Calculated properties

Si vacancy with added 3 H near the interface of SiO2 on the polar faces of 4H-SiC, 3.2 Å into the 4H-SiC from interface 1, the Si face, (0001), of 4H-SiC against SiO2 / HSE06 (remark: one site in one model) / net spin moment, q = 0: 1 Bohr magnetons / Hirshfeld spin population of the most spin-polarized atom, C, charge state 0: 0.57 Bohr magnetons
Se_Zr defect in a free-standing 1T-ZrSe2 monolayer / HSE06 (remark: such sites, shapes and spins missed their lab check) / total spin moment, charge state +2: 0.0 Bohr magnetons / total spin moment, charge state 0: 0.0 Bohr magnetons / total spin moment, charge state -1: 1 Bohr magnetons / total spin moment, charge state -2: 0.0 Bohr magnetons
an O vacancy with 2 N in place of 2 O beside it near the interface of amorphous Al2O3 on amorphous InGa3Zn2O8, 0.7 Å into the amorphous Al2O3 from interface 1 / HSE06 (remark: one site in one model) / net spin moment, q = +2: 0.00 Bohr magnetons
interstitial-type H defect near the interface of a monoclinic HfO2(001) layer on non-crystalline SiO2, 0.5 Å into the amorphous SiO2 from interface 2, bonded to 1 O at charge +1, bonded to 2 Hf at charge -1 / HSE06 (remark: one site in one model; the H stays a proton, with its electrons on the stack's own atoms) / net spin moment, q = 0: 1 Bohr magnetons / nearest-neighbour distance of the H atom (H–O), q = 0: 0.962 Å / IAO charge of the H atom, charge state 0: 0.40 e / Hirshfeld spin population of the most spin-polarized atom, Hf, charge state 0: 0.49 Bohr magnetons